Compound; Symmetry; Theory; Remark; Direct absorption onset at α = 1 μm⁻¹ [eV]; Theoretical onset–gap separation (E_onset − E_gap) [eV]; Direct absorption onset at α = 10 μm⁻¹ [eV]; α at 589 nm (direct transitions only) [per μm]; Ideal PCE at 0.5 μm absorber thickness (direct transitions only) [%]
Li4MnWO6; C2; r2SCAN+U shifted to the HSE06 gap; -; 2.84; 0.17; 3.05; 0.00; 5.7
CsHg3Cl7; C2/m; r2SCAN+rVV10 shifted to the HSE06 gap; -; 3.65; 0.19; 4.20; 0.00; 0.7
C9H18N2O2; P-1; r2SCAN+rVV10 shifted to the HSE06 gap; -; 5.76; 0.08; 6.20; 0.00; 0.0
Rb2UOCl5; I4mm; r2SCAN+U shifted to the HSE06 gap; -; 4.49; 0.80; 5.30; 0.00; 0.1
C7H6N4NiS2; P21/c; r2SCAN+rVV10 shifted to the HSE06 gap; -; 3.42; 0.22; 3.87; 0.00; 1.5
MgMnP4O12; C2/c; r2SCAN+U shifted to the HSE06 gap; -; 6.36; 0.54; 8.39; 0.00; 0.0
Cs2SrBr3Cl; Immm; r2SCAN+rVV10 shifted to the HSE06 gap; -; 5.66; 0.09; 6.47; 0.00; 0.0
C2H6NiO6; P21/c; r2SCAN+U+rVV10 shifted to the HSE06 gap; -; 6.04; 0.01; 6.71; 0.00; 0.0
NaCoRhF6; P312; r2SCAN+U shifted to the HSE06 gap; -; 4.36; 0.18; 5.88; 0.00; 0.0
Ba5Sm8Mn4O21; I4/m; r2SCAN+U shifted to the HSE06 gap; 4f levels left out; 3.98; 0.82; 5.35; 0.00; 0.6
Cs4H2IBr; P2/m; r2SCAN+rVV10 shifted to the HSE06 gap; -; 4.16; 0.22; 4.52; 0.00; 0.0
MnInBrCl2; P21/m; r2SCAN+U+rVV10 shifted to the HSE06 gap; -; 4.06; 0.32; 4.20; 0.00; 0.1
AsO2; P-1; r2SCAN+rVV10 shifted to the HSE06 gap; -; 4.94; 0.25; 5.06; 0.00; 0.0
orthorhombic La2CoO4; -; r2SCAN+U shifted to the HSE06 gap; -; 3.62; 0.31; 4.82; 0.00; 0.7
Zn2Ti3O8; P63mc; r2SCAN shifted to the HSE06 gap; -; 4.11; 0.08; 4.48; 0.00; 0.0
Ba2Mg7H18; P-1; r2SCAN shifted to the HSE06 gap; -; 5.13; 0.24; 5.24; 0.00; 0.0
Na3SiH7; C2/m; r2SCAN shifted to the HSE06 gap; -; 4.35; 0.86; 4.85; 0.00; 0.0
Mg3MnH7; P63/mmc; r2SCAN shifted to the HSE06 gap; -; 3.64; 0.19; 4.01; 0.00; 0.8
rhombohedral perovskite BiAlO3; -; r2SCAN shifted to the HSE06 gap; -; 4.14; 0.00; 4.56; 0.00; 0.0
K4H2S; I41/amd; r2SCAN+rVV10 shifted to the HSE06 gap; -; 4.36; 0.00; 4.40; 0.00; 0.0
Ba2AlAsSe5; Pnma; r2SCAN+rVV10 shifted to the HSE06 gap; -; 3.11; 0.21; 3.29; 0.00; 3.5
Lu3AlO6; R-3; r2SCAN shifted to the HSE06 gap; -; 6.35; 0.21; 6.97; 0.00; 0.0
BaScNpO6; P-31c; r2SCAN shifted to the HSE06 gap with spin–orbit coupling; -; 2.88; 0.05; 3.97; 0.00; 5.4
K2CuNbS4; Fddd; r2SCAN+rVV10 shifted to the HSE06 gap; -; 3.26; 0.27; 3.44; 0.00; 2.3